YNiO3 (Pnma) by DFT-r2SCAN => largest site-resolved magnetic moment 1.32 μ_B, net magnetization 0.22 T, energy by which FM order is favored over the best competing order 11 meV per magnetic atom [expt.: YNiO3 (phase not stated): ordered moment = 1.4 μB (for Ni, Ni2+ site, expanded octahedra, neutron diffraction)]
Gd2IrO5 (No. 130) by DFT-r2SCAN (remark: the magnetic order is undecided) => largest site-resolved magnetic moment 6.84 μ_B, net magnetization 0.00 T, magnitude of the spin polarization at the Fermi level 0.00 %, energy by which FM order is favored over the best competing order -7.8 meV per magnetic atom
Fe5B2S (No. 140) by DFT-r2SCAN => largest site-resolved magnetic moment 2.63 μ_B, net magnetization 1.74 T, magnitude of the spin polarization at the Fermi level 55 %, energy by which FM order is favored over the best competing order 26 meV per magnetic atom
CsNiO2 (Cmce) by DFT-r2SCAN => largest site-resolved magnetic moment 1.68 μ_B, net magnetization 0.00 T, energy by which FM order is favored over the best competing order -142 meV per magnetic atom